Relaxed structures from a DFT study of MoO2Cl2 adsorbed on bare Ag(111)

They can include metastable forms and reference structures, such as a clean host or a free molecule. Learned potentials proposed many of the starting structures, and made any amorphous part.

A slab (Ag64Cl2MoO2), relaxed in r2SCAN+rVV10 with the first 32 atoms held:
69
Lattice="11.5303 0 0 -5.7651 9.9855 0 0 0 28" pbc="T T F"
Ag 0 1.664 5
Ag 2.883 1.664 5
Ag 5.765 1.664 5
Ag 8.648 1.664 5
Ag -1.441 4.161 5
Ag 1.441 4.161 5
Ag 4.324 4.161 5
Ag 7.206 4.161 5
Ag -2.883 6.657 5
Ag 0 6.657 5
Ag 2.883 6.657 5
Ag 5.765 6.657 5
Ag -4.324 9.153 5
Ag -1.441 9.153 5
Ag 1.441 9.153 5
Ag 4.324 9.153 5
Ag 1.441 0.832 7.354
Ag 4.324 0.832 7.354
Ag 7.206 0.832 7.354
Ag 10.089 0.832 7.354
Ag 0 3.329 7.354
Ag 2.883 3.329 7.354
Ag 5.765 3.329 7.354
Ag 8.648 3.329 7.354
Ag -1.441 5.825 7.354
Ag 1.441 5.825 7.354
Ag 4.324 5.825 7.354
Ag 7.206 5.825 7.354
Ag -2.883 8.321 7.354
Ag 0 8.321 7.354
Ag 2.883 8.321 7.354
Ag 5.765 8.321 7.354
Ag 2.862 0.008 9.683
Ag 5.748 0.014 9.678
Ag 8.635 0.003 9.701
Ag 11.501 0.013 9.695
Ag 1.421 2.505 9.7
Ag 4.3 2.504 9.684
Ag 7.184 2.505 9.673
Ag 10.08 2.499 9.701
Ag -0.018 5.004 9.686
Ag 2.865 5.003 9.68
Ag 5.744 5.013 9.694
Ag 8.62 5.009 9.692
Ag -1.471 7.498 9.701
Ag 1.422 7.499 9.685
Ag 4.313 7.503 9.713
Ag 7.183 7.504 9.695
Ag -0.03 1.71 12.048
Ag 2.887 1.685 12.034
Ag 5.743 1.673 12.031
Ag 8.603 1.687 12.017
Ag 7.178 4.146 12.011
Ag -1.465 4.177 12.018
Ag 1.424 4.186 12.021
Ag 4.288 4.16 12.025
Ag 5.719 6.621 12.039
Ag -2.878 6.66 12.036
Ag -0.02 6.669 12.034
Ag 2.838 6.657 12.024
Ag -4.33 9.209 11.985
Ag -1.451 9.177 12.017
Ag 1.405 9.161 12.02
Ag 4.275 9.161 12.047
O 0.518 1.384 14.343
Cl 7.071 7.277 14.292
O 4.452 9.285 14.466
Mo -5.418 9.67 14.574
Cl -4.558 9.412 16.667

A slab (Ag64Cl2MoO2), relaxed in r2SCAN+rVV10 with the first 32 atoms held:
69
Lattice="11.5303 0 0 -5.7651 9.9855 0 0 0 28" pbc="T T F"
Ag 0 1.664 5
Ag 2.883 1.664 5
Ag 5.765 1.664 5
Ag 8.648 1.664 5
Ag -1.441 4.161 5
Ag 1.441 4.161 5
Ag 4.324 4.161 5
Ag 7.206 4.161 5
Ag -2.883 6.657 5
Ag 0 6.657 5
Ag 2.883 6.657 5
Ag 5.765 6.657 5
Ag -4.324 9.153 5
Ag -1.441 9.153 5
Ag 1.441 9.153 5
Ag 4.324 9.153 5
Ag 1.441 0.832 7.354
Ag 4.324 0.832 7.354
Ag 7.206 0.832 7.354
Ag 10.089 0.832 7.354
Ag 0 3.329 7.354
Ag 2.883 3.329 7.354
Ag 5.765 3.329 7.354
Ag 8.648 3.329 7.354
Ag -1.441 5.825 7.354
Ag 1.441 5.825 7.354
Ag 4.324 5.825 7.354
Ag 7.206 5.825 7.354
Ag -2.883 8.321 7.354
Ag 0 8.321 7.354
Ag 2.883 8.321 7.354
Ag 5.765 8.321 7.354
Ag 2.859 0.011 9.682
Ag 5.746 0.012 9.689
Ag 8.628 0.017 9.691
Ag 11.507 0.01 9.68
Ag 1.421 2.515 9.693
Ag 4.306 2.509 9.687
Ag 7.193 2.509 9.699
Ag 10.064 2.512 9.695
Ag -0.018 5.006 9.708
Ag 2.853 5.004 9.7
Ag 5.743 5.009 9.68
Ag 8.635 5 9.692
Ag -1.454 7.5 9.697
Ag 1.41 7.498 9.704
Ag 4.3 7.503 9.677
Ag 7.183 7.502 9.681
Ag -0.007 1.644 12
Ag 2.873 1.666 12.02
Ag 5.74 1.678 12.03
Ag 8.616 1.657 12.038
Ag -1.452 4.192 12.018
Ag 1.437 4.162 12.046
Ag 4.308 4.175 12.021
Ag 7.162 4.186 12.011
Ag -2.932 6.689 12.01
Ag 2.877 6.684 12.016
Ag 5.737 6.676 12.027
Ag -4.347 9.165 12.028
Ag -1.468 9.181 12.021
Ag 1.42 9.175 12.026
Ag 4.301 9.163 12.028
Ag -0.028 6.696 12.053
O 1.225 4.106 14.437
O -0.36 6.447 14.412
Cl 9.266 3.238 14.483
Mo -0.339 4.754 14.701
Cl -0.751 4.553 16.934

A slab (Ag64Cl2MoO2), relaxed in r2SCAN+rVV10 with the first 32 atoms held:
69
Lattice="11.5303 0 0 -5.7651 9.9855 0 0 0 28" pbc="T T F"
Ag 0 1.664 5
Ag 2.883 1.664 5
Ag 5.765 1.664 5
Ag 8.648 1.664 5
Ag -1.441 4.161 5
Ag 1.441 4.161 5
Ag 4.324 4.161 5
Ag 7.206 4.161 5
Ag -2.883 6.657 5
Ag 0 6.657 5
Ag 2.883 6.657 5
Ag 5.765 6.657 5
Ag -4.324 9.153 5
Ag -1.441 9.153 5
Ag 1.441 9.153 5
Ag 4.324 9.153 5
Ag 1.441 0.832 7.354
Ag 4.324 0.832 7.354
Ag 7.206 0.832 7.354
Ag 10.089 0.832 7.354
Ag 0 3.329 7.354
Ag 2.883 3.329 7.354
Ag 5.765 3.329 7.354
Ag 8.648 3.329 7.354
Ag -1.441 5.825 7.354
Ag 1.441 5.825 7.354
Ag 4.324 5.825 7.354
Ag 7.206 5.825 7.354
Ag -2.883 8.321 7.354
Ag 0 8.321 7.354
Ag 2.883 8.321 7.354
Ag 5.765 8.321 7.354
Ag 2.863 0.004 9.701
Ag 5.737 0.01 9.705
Ag 8.628 0.011 9.673
Ag 11.517 0.004 9.694
Ag 1.42 2.504 9.679
Ag 4.306 2.506 9.687
Ag 7.19 2.51 9.691
Ag 10.065 2.519 9.7
Ag -0.03 5.008 9.707
Ag 2.863 5.006 9.687
Ag 5.745 5.001 9.689
Ag 8.627 4.998 9.678
Ag -1.459 7.506 9.7
Ag 1.41 7.496 9.702
Ag 4.303 7.502 9.679
Ag 7.197 7.499 9.693
Ag -0.021 1.675 12.017
Ag 2.863 1.702 12.012
Ag 5.75 1.692 12.033
Ag 8.617 1.664 12.021
Ag -1.465 4.139 12.05
Ag 1.435 4.162 12.015
Ag 4.298 4.176 12.039
Ag 7.156 4.165 12.031
Ag -2.929 6.628 11.991
Ag 0.004 6.675 12.044
Ag 2.871 6.67 12.021
Ag 5.725 6.66 12.016
Ag -4.382 9.174 12.039
Ag -1.433 9.209 12.035
Ag 1.44 9.179 12.024
Ag 4.294 9.165 12.028
O -1.996 4.494 14.35
Cl -2.784 8.602 14.289
O -0.179 6.593 14.462
Mo -1.837 6.196 14.573
Cl -2.707 6.458 16.661

A slab (Ag64Cl2MoO2), relaxed in r2SCAN+rVV10 with the first 32 atoms held:
69
Lattice="11.5303 0 0 -5.7651 9.9855 0 0 0 28" pbc="T T F"
Ag 0 1.664 5
Ag 2.883 1.664 5
Ag 5.765 1.664 5
Ag 8.648 1.664 5
Ag -1.441 4.161 5
Ag 1.441 4.161 5
Ag 4.324 4.161 5
Ag 7.206 4.161 5
Ag -2.883 6.657 5
Ag 0 6.657 5
Ag 2.883 6.657 5
Ag 5.765 6.657 5
Ag -4.324 9.153 5
Ag -1.441 9.153 5
Ag 1.441 9.153 5
Ag 4.324 9.153 5
Ag 1.441 0.832 7.354
Ag 4.324 0.832 7.354
Ag 7.206 0.832 7.354
Ag 10.089 0.832 7.354
Ag 0 3.329 7.354
Ag 2.883 3.329 7.354
Ag 5.765 3.329 7.354
Ag 8.648 3.329 7.354
Ag -1.441 5.825 7.354
Ag 1.441 5.825 7.354
Ag 4.324 5.825 7.354
Ag 7.206 5.825 7.354
Ag -2.883 8.321 7.354
Ag 0 8.321 7.354
Ag 2.883 8.321 7.354
Ag 5.765 8.321 7.354
Ag 2.861 0.017 9.683
Ag 5.741 0.014 9.684
Ag 8.627 0.015 9.702
Ag 11.503 0.021 9.709
Ag 1.413 2.509 9.696
Ag 4.299 2.513 9.681
Ag 7.184 2.51 9.688
Ag 10.068 2.506 9.708
Ag -0.022 5.007 9.685
Ag 2.86 5.005 9.682
Ag 5.739 5.005 9.679
Ag 8.623 5.007 9.683
Ag -1.465 7.503 9.688
Ag 1.418 7.501 9.685
Ag 4.301 7.504 9.69
Ag 7.182 7.503 9.683
Ag -0.007 1.692 12.047
Ag 2.871 1.681 12.021
Ag 5.724 1.678 12.018
Ag 8.605 1.682 12.022
Ag -1.47 4.202 12.011
Ag 1.423 4.191 12.022
Ag 4.299 4.176 12.027
Ag 7.174 4.189 12.015
Ag -2.908 6.674 12.032
Ag -0.029 6.674 12.033
Ag 2.85 6.663 12.023
Ag 5.746 6.659 12.017
Ag -4.329 9.157 12.01
Ag -1.468 9.166 12.031
Ag 1.394 9.157 12.017
Ag 4.293 9.151 12.026
O -0.001 1.78 14.424
Cl 8.275 1.877 14.826
Cl 4.47 8.79 14.843
Mo 10.331 1.03 15.406
O 10.612 1.223 17.051

A slab (Ag64Cl2MoO2), relaxed in rev-vdW-DF2 with the first 32 atoms held:
69
Lattice="11.6167 0 0 -5.8084 10.0604 0 0 0 28.21" pbc="T T F"
Ag 0 1.676 5.037
Ag 2.905 1.676 5.037
Ag 5.808 1.676 5.037
Ag 8.713 1.676 5.037
Ag -1.452 4.192 5.037
Ag 1.452 4.192 5.037
Ag 4.356 4.192 5.037
Ag 7.26 4.192 5.037
Ag -2.905 6.707 5.037
Ag 0 6.707 5.037
Ag 2.905 6.707 5.037
Ag 5.808 6.707 5.037
Ag -4.356 9.222 5.037
Ag -1.452 9.222 5.037
Ag 1.452 9.222 5.037
Ag 4.356 9.222 5.037
Ag 1.452 0.838 7.409
Ag 4.356 0.838 7.409
Ag 7.26 0.838 7.409
Ag 10.165 0.838 7.409
Ag 0 3.354 7.409
Ag 2.905 3.354 7.409
Ag 5.808 3.354 7.409
Ag 8.713 3.354 7.409
Ag -1.452 5.869 7.409
Ag 1.452 5.869 7.409
Ag 4.356 5.869 7.409
Ag 7.26 5.869 7.409
Ag -2.905 8.383 7.409
Ag 0 8.383 7.409
Ag 2.905 8.383 7.409
Ag 5.808 8.383 7.409
Ag 5.787 0.015 9.75
Ag 7.237 2.525 9.747
Ag 2.875 0.006 9.766
Ag 8.696 0.006 9.766
Ag 11.59 0.014 9.769
Ag 1.43 2.526 9.77
Ag 4.334 2.526 9.754
Ag 10.155 2.52 9.774
Ag -0.019 5.043 9.759
Ag 2.886 5.039 9.753
Ag 5.788 5.05 9.766
Ag 8.688 5.043 9.761
Ag -1.476 7.556 9.766
Ag 1.433 7.556 9.757
Ag 4.342 7.558 9.778
Ag 7.237 7.56 9.766
Ag -0.023 1.714 12.144
Ag 2.908 1.698 12.113
Ag 5.787 1.687 12.12
Ag 8.671 1.703 12.106
Ag -1.473 4.207 12.115
Ag 1.434 4.215 12.113
Ag 4.326 4.199 12.12
Ag 7.236 4.187 12.106
Ag -2.904 6.709 12.109
Ag -0.021 6.72 12.124
Ag 2.865 6.707 12.114
Ag 5.774 6.681 12.128
Ag -1.47 9.242 12.105
Ag 1.414 9.231 12.106
Ag 4.311 9.231 12.118
Ag -4.389 9.264 12.108
O 0.594 1.255 14.508
Cl 7.159 7.479 14.527
O 4.305 9.433 14.569
Mo 5.995 9.659 14.788
Cl -5.124 9.371 16.997

A slab (Ag64Cl2MoO2), relaxed in vdW-DF2 with the first 32 atoms held:
69
Lattice="12.2405 0 0 -6.1203 10.6006 0 0 0 29.7248" pbc="T T F"
Ag 0 1.767 5.308
Ag 3.061 1.767 5.308
Ag 6.12 1.767 5.308
Ag 9.181 1.767 5.308
Ag -1.53 4.417 5.308
Ag 1.53 4.417 5.308
Ag 4.59 4.417 5.308
Ag 7.65 4.417 5.308
Ag -3.061 7.067 5.308
Ag 0 7.067 5.308
Ag 3.061 7.067 5.308
Ag 6.12 7.067 5.308
Ag -4.59 9.717 5.308
Ag -1.53 9.717 5.308
Ag 1.53 9.717 5.308
Ag 4.59 9.717 5.308
Ag 1.53 0.883 7.807
Ag 4.59 0.883 7.807
Ag 7.65 0.883 7.807
Ag 10.71 0.883 7.807
Ag 0 3.534 7.807
Ag 3.061 3.534 7.807
Ag 6.12 3.534 7.807
Ag 9.181 3.534 7.807
Ag -1.53 6.184 7.807
Ag 1.53 6.184 7.807
Ag 4.59 6.184 7.807
Ag 7.65 6.184 7.807
Ag -3.061 8.834 7.807
Ag 0 8.834 7.807
Ag 3.061 8.834 7.807
Ag 6.12 8.834 7.807
Ag 3.057 0.008 10.278
Ag 6.111 0.007 10.283
Ag 9.172 0.002 10.294
Ag 12.226 0.008 10.312
Ag 1.521 2.655 10.295
Ag 4.585 2.657 10.283
Ag 7.638 2.657 10.279
Ag 10.705 2.656 10.294
Ag -0.008 5.307 10.289
Ag 3.055 5.303 10.282
Ag 6.111 5.301 10.283
Ag 9.17 5.305 10.283
Ag 7.642 7.949 10.278
Ag -1.539 7.955 10.289
Ag 1.52 7.954 10.289
Ag 4.582 7.956 10.296
Ag -4.567 9.704 12.748
Ag 0.002 1.8 12.783
Ag 3.072 1.771 12.782
Ag 6.114 1.771 12.8
Ag 9.155 1.782 12.772
Ag -1.545 4.437 12.787
Ag 1.532 4.433 12.787
Ag 4.589 4.418 12.796
Ag 7.643 4.42 12.8
Ag -3.063 7.064 12.797
Ag -0.011 7.073 12.801
Ag 3.046 7.057 12.787
Ag 6.123 7.054 12.782
Ag -1.529 9.721 12.797
Ag 1.505 9.72 12.787
Ag 4.562 9.699 12.781
O -0.039 1.652 15.481
O 4.664 9.798 15.473
Mo 11.976 0.143 16.308
Cl -4.376 9.584 16.334
Cl 11.349 0.497 18.498
